DFT results

compound; system; functional; remark; result
InGaZnO4 in a low-density amorphous state at 4.75 g/cm³; "O atom (bonded to 4 Zn; 3.52 Å from the defect) at an O vacancy holding two H (charge 0; as two H on metals; the missing O was bonded to 1 In and 3 Zn; nearest metals Zn at 1.9 Å, In at 2.0 Å, Zn at 2.1 Å, Zn at 2.9 Å and Zn at 3.1 Å)"; HSE06 on r2SCAN geometries; "such values missed their lab check; a learned potential made the glass"; oxygen-17 quadrupolar coupling C_Q -3.22 MHz
a-InGaZnO (In:Ga:Zn = 4:1:1); O atom (bonded to 3 In and 1 Ga at 1.90 to 2.31 Å), undefected host, quenched structure no. 4; LAK on r2SCAN geometries; "such values missed their lab check; a learned potential made the glass"; oxygen-17 quadrupolar coupling C_Q 2.14 MHz
amorphous In-Ga-Zn oxide (In:Ga:Zn = 10:1:1); "O atom (bonded to 2 In and 1 Ga; 3.44 Å from the defect) at an O vacancy holding two H (charge +2; as one H on metal and a hydroxyl; the missing O was bonded to 3 In; nearest metals In at 1.8 Å, In at 2.3 Å, In at 2.3 Å, In at 3.2 Å and In at 3.6 Å)"; HSE06 on r2SCAN geometries; "such values missed their lab check; a learned potential made the glass"; oxygen-17 quadrupolar coupling C_Q 6.27 MHz
a-InGaZnO (In:Ga:Zn = 2:1:1); "O atom (bonded to 3 In and 1 Zn; 3.16 Å from the defect) at interstitial H (charge -1; as a hydroxyl; nearest metals In at 2.6 Å, In at 2.7 Å, Zn at 2.8 Å, Ga at 2.8 Å and Zn at 3.2 Å)"; HSE06 on r2SCAN geometries; "such values missed their lab check; a learned potential made the glass; it may ionize in a larger cell; metals trap two of the electrons, and in HSE06 such forms are almost never as stable as charge +1"; oxygen-17 quadrupolar coupling C_Q -1.29 MHz
amorphous In-Ga-Zn oxide (In:Ga:Zn = 3:1:1); O atom (bonded to 3 In at 2.07 to 2.12 Å), defect-free, quenched sample 2; LAK on r2SCAN geometries; "such values missed their lab check; a learned potential made the glass"; oxygen-17 quadrupolar coupling C_Q 5.68 MHz
non-crystalline In-Zn oxide of metal composition In:Zn = 1:2; "O atom (bonded to 2 In and 2 Zn; 2.65 Å from the defect) at interstitial H (charge -1; as H on metal; nearest metals Zn at 1.5 Å, In at 2.2 Å, Zn at 2.5 Å, In at 2.6 Å and Zn at 2.8 Å)"; LAK on r2SCAN geometries; "such values missed their lab check; a learned potential made the glass; usually not the lowest form at this charge; includes a lasting rearrangement of the glass"; oxygen-17 quadrupolar coupling C_Q -3.60 MHz
a-InGaZnO (In:Ga:Zn = 1:3:2); "O atom (bonded to 1 In and 2 Ga; 3.92 Å from the defect) at interstitial H (charge +1; as a hydroxyl; nearest metals Zn at 2.2 Å, Zn at 2.4 Å, Ga at 2.4 Å, Zn at 2.5 Å and Zn at 2.5 Å)"; r2SCAN meta-GGA; "such values missed their lab check; a learned potential made the glass"; "oxygen-17 quadrupolar coupling C_Q 5.23 MHz; η (EFG) 0.52"
non-crystalline In-Zn oxide of metal composition In:Zn = 1:3; "O atom (bonded to 4 Zn; 3.63 Å from the defect) at interstitial H (charge -1; as a hydroxyl; nearest metals Zn at 2.4 Å, Zn at 2.4 Å, In at 2.5 Å, In at 2.6 Å and Zn at 3.4 Å)"; HSE06 on r2SCAN geometries; "such values missed their lab check; a learned potential made the glass; it may ionize in a larger cell; metals trap two of the electrons, and in HSE06 such forms are almost never as stable as charge +1"; oxygen-17 quadrupolar coupling C_Q -1.10 MHz
amorphous Ga2O3; O atom (bonded to 3 Ga at 1.88 to 1.90 Å), defect-free, quenched sample 3; r2SCAN with semicore states; "such values missed their lab check; a learned potential made the glass"; oxygen-17 quadrupolar coupling C_Q 6.37 MHz
a-InGaZnO (In:Ga:Zn = 1:2:1); "O atom (bonded to 2 In and 1 Ga; 2.96 Å from the defect) at an O vacancy holding one H (charge -1; as H on metal; the missing O was bonded to 1 In, 2 Ga and 1 Zn; nearest metals Ga at 1.8 Å, In at 2.0 Å, In at 2.2 Å, Zn at 2.5 Å and In at 3.2 Å)"; r2SCAN meta-GGA; "such values missed their lab check; a learned potential made the glass; the structure isn't a minimum in HSE06; metals trap two of the electrons, and in HSE06 such forms are almost never as stable as charge +1"; "oxygen-17 quadrupolar coupling C_Q 3.66 MHz; η (EFG) 0.65"
amorphous In2O3; "O atom (bonded to 4 In; 3.65 Å from the defect) (the higher in coupling of 2 such) at an O vacancy (charge +2; the missing O was bonded to 3 In; nearest metals In at 2.2 Å, In at 2.6 Å, In at 2.7 Å, In at 3.4 Å and In at 3.7 Å)"; LAK on r2SCAN geometries; "such values missed their lab check; a learned potential made the glass; includes a lasting rearrangement of the glass"; oxygen-17 quadrupolar coupling C_Q -2.32 MHz
amorphous In-Ga-Zn oxide (In:Ga:Zn = 1:1:4); "O atom (bonded to 4 Zn; 3.22 Å from the defect) at interstitial H (charge -1; as H on metal; nearest metals Zn at 1.6 Å, Zn at 1.8 Å, In at 2.9 Å, Zn at 3.0 Å and In at 3.3 Å)"; LAK on r2SCAN geometries; "such values missed their lab check; a learned potential made the glass; usually not the lowest form at this charge"; oxygen-17 quadrupolar coupling C_Q 1.25 MHz